Crystal, Space group, Case, Functional, Remark, Computed bandgap energy [eV], observed
Ni₄CoSc₅, No. 123, "(110) facet, 4.4 Å slab", r²SCAN, -, 0.00, -
W2RuPt, I4/mmm, "(100) surface, 5.8 Å film", GGA-PBEsol, -, 0.00, -
PdRb₂H₂, No. 139, "(001) facet, 12.7 Å slab", GW (G₀W₀@r2SCAN), doubtful, 1.91, -
SnAg₃Mg₄, No. 166, -, HSEsol, -, 0.00, -
tin dioxide, No. 227, -, r²SCAN, -, 2.58, "SnO2 (tetragonal, P42/mnm): band gap 3.54 eV (300 K)"
VMoB2, Pmc21, -, HSE, -, 0.00, -
PtSr₂I, No. 11, "(001) facet, 9.0 Å slab", HSE, -, 0.00, -
HgAgRbTe₂, No. 12, "(100) facet, 6.9 Å slab", HSE, -, 1.46, -
In8Se5S3, Cm, -, evGW0@PBEsol, -, 1.34, -
ordered LaTe₀.₅Se₀.₂₅S₀.₂₅, No. 10, -, r²SCAN, -, 0.00, -
Ce₆Ge₃Br₄Cl₂, No. 12, -, r2SCAN+D3(BJ), -, 0.00, -
ordered MoP₁.₅As₀.₅, No. 8, "(010) facet, 6.3 Å slab", LDA, -, 0.00, -